Calculated properties

Formula; Space group; System; Method; Result
Cu₃TiS₃I; #160; -; DFT-PBE; calculated least direct gap 1.66 eV
KSi2O4Cl; R-3m; -; r2SCAN+rVV10; formation energy -2.79 eV per atom
K3Ni2F8; Pmma; -; DFT-HSE06; "calculated least direct gap 2.61 eV; density 3.25 g/cm³"
rubidium lead trichloride; #65; -; r2SCAN+rVV10; volume 27.7 Å³ per atom
YCuSe2; Pnma; -; DFT-HSE06; calculated least direct gap 2.26 eV
RaHfN2; P4/nmm; -; DFT-r2SCAN; net magnetic moment 0.00 μB per atom
Mg₂Hf₇Os₃Rh₆; #164; -; DFT-PBE; volume 17.0 Å³ per atom
TaOsSn; F-43m; -; DFT-PBE; formation energy 0.00 eV per atom
LiAlC; #62; compare: mixture; DFT-PBEsol; "volume in PBEsol 9.97 Å³ per atom; formation energy in PBEsol -0.145 eV per atom"
LaNi₄B; #191; -; DFT-r2SCAN; calculated band gap 0.00 eV
Cs₃NiCoO₅; #1; -; r2SCAN+U; calculated least direct gap 1.37 eV
LiZnSbO₄; #12; -; DFT-r2SCAN; formation energy -1.74 eV per atom